Fr2KLuI6 (space group #225) by SCAN+rVV10 → energy of formation -1.84 eV/atom
La3CuSnSe7 (space group #173), ε_biax = +1.2% in the (0001) plane by DFT (r2SCAN) → lowest optical phonon at the zone centre (negative if imaginary) 40.12 cm⁻¹, mean electronic relative permittivity 7.929, long-wavelength refractive index (mean over directions) 2.816
antiperovskite Ca3SnO (space group #221) by DFT (LDA) (remark: without LO-TO splitting) → top optical phonon 314 cm-1
NbNi (space group #63) by DFT-PBEsol (remark: without LO-TO splitting) → top optical phonon 279 cm-1
calcium trisulfide (CaS3) (space group #41), ε_biax = -1.5% in the (001) plane by DFT-PBEsol → volume 21.0 Å³/atom
ordered HgS0.875Se0.125 (space group #156) by DFT-PBEsol → bulk modulus 59 GPa
W2TiSe4Te2 (space group #156) by r2SCAN+rVV10 → density 7.847 g/cm³, mean distance to the nearest neighbour 2.610 Å, lattice constant a 3.398 Å, lattice constant c 20.88 Å, mean distance from the Ti site to its 6 nearest neighbours 2.728 Å
Ni2CoIn3 (space group #65), constrained to the Ni2AuIn3 lattice by r2SCAN+rVV10 → density of states within about 0.2 eV of the Fermi level 0.581 states/eV per atom, spin polarisation near the Fermi level -41.46 %, largest spin moment on one atom 1.862 μB
2H-tantalum disulphide (space group #194), -1.5% [11-20] uniaxial strain by BEEF-vdW → density of states within about 0.2 eV of the Fermi level 0.796 states/eV per atom, energy relative to the unstrained cell 2.479 meV/atom, uniaxial stress, positive in tension -2.497 GPa
chalcopyrite copper gallium ditelluride, +3% [100] uniaxial strain by HISS+SOC → volume 27.6 Å³/atom
Ga4BAs5 (space group I-4m2) by DFT (r2SCAN) → mean electron mass 0.12 m_e
HgPb3S2Te2 (space group Cm) by hybrid DFT (HSE06) → volume 34.3 Å³/atom
ordered Hg0.5Zn0.5Se0.75S0.25 (space group #5) by PET-OMAD-S (machine-learned potential) → shear modulus (Hill average) 20.97 GPa, Young's modulus (Hill average) 56.19 GPa, highest zone-centre vibration of the computed cell 298.8 cm⁻¹, energy of mixing from HgZnS2 and HgZnSe2 in the I-42d structure 3.087 meV/atom, Poisson's ratio (Hill average) 0.340, longitudinal speed of sound in a polycrystal 3.560 km/s
Zn3S2Se (space group P63mc) by DFT (r2SCAN) → lowest optical phonon at the zone centre (negative if imaginary) 36.58 cm⁻¹, mean lattice thermal conductivity at 300 K 17.91 W/(m K), lattice thermal conductivity across the c axis at 300 K 19.34 W/(m K), lattice thermal conductivity along the c axis at 300 K 15.05 W/(m K), mean lattice thermal conductivity at 300 K with a single isotope of each element 18.83 W/(m K)
CuGa2AsTe2 (space group #119) by hybrid DFT (HSE06) → calculated band gap 0.85 eV
KCu2VO4 (space group #121) by SevenNet-l3i5 (machine-learned potential) → volume 13.1 Å³/atom